DFT results

TlMgF3 [Pm-3m] | r2SCAN | density: 6.98 g/cm³ | energy above competing phases: -1 meV/atom | cohesive energy: 4.36 eV/atom
TlAs4O6Br [P6/mmm] | optB86b-vdW | density: 5.13 g/cm³ | energy above competing phases: -3 meV/atom
yttrium orthoaluminate [Imma] | r2SCAN | density: 5.38 g/cm³ | cohesive energy: 6.86 eV/atom [lab value: YAlO3 (orthorhombic perovskite, Pnma): density = 5.35 g/cm³]
K3AsSe3 [P2_13] | r2SCAN+rVV10 | density: 3.18 g/cm³ | energy above competing phases: -49 meV/atom | cohesive energy: 3.06 eV/atom
tetragonal bismuth oxide iodide [P4/nmm] | r2SCAN+rVV10 | density: 7.94 g/cm³ | energy above competing phases: -45 meV/atom | cohesive energy: 3.38 eV/atom [lab value: density = 7.92 g/cm³]
Li3Ba4SiP2 [Pm] | r2SCAN | density: 3.42 g/cm³ | cohesive energy: 3.21 eV/atom
ScMg2 [P-3m1] | r2SCAN | density: 2.20 g/cm³ | energy above competing phases: 41 meV/atom | cohesive energy: 2.48 eV/atom | states at Fermi level: 0.64 per eV per atom
rubidium peroxide [Immm] | r2SCAN | density: 3.80 g/cm³ | energy above competing phases: -99 meV/atom | cohesive energy: 2.91 eV/atom [lab value: density = 3.65 g/cm³ (273 K)]
Cu2Ge5Se12 [I-4] | r2SCAN | density: 4.84 g/cm³ | energy above competing phases: 41 meV/atom | cohesive energy: 3.29 eV/atom | states at Fermi level: 0.21 per eV per atom
Zr2FeCo [Fm-3m] | r2SCAN | density: 7.53 g/cm³ | energy above competing phases: 48 meV/atom | cohesive energy: 5.38 eV/atom | states at Fermi level: 0.49 per eV per atom
Sr2CoMnO6 [Fm-3m] | r2SCAN+U | density: 5.63 g/cm³ | energy above competing phases: 64 meV/atom | states at Fermi level: 0.41 per eV per atom
Cd4Te3Se [Pmm2] | r2SCAN+rVV10 | density: 5.74 g/cm³ | energy above competing phases: 8 meV/atom | cohesive energy: 2.50 eV/atom
Sr2CrNpO6 [I4/m] | r2SCAN+U | density: 6.94 g/cm³ | energy above competing phases: -3 meV/atom
KCdPO4 [I-4] | r2SCAN | density: 3.68 g/cm³ | energy above competing phases: 60 meV/atom | cohesive energy: 4.53 eV/atom
PdCu4 [P4_2/m] | PBE | density: 9.43 g/cm³ | energy above competing phases: 10 meV/atom | cohesive energy: 3.63 eV/atom | states at Fermi level: 0.32 per eV per atom
Cs2Zn3S4 [Ibam] | PBEsol | density: 4.40 g/cm³ [lab value: density = 4.22 g/cm³ (Cs2Mn3S4 type, directly measured density)]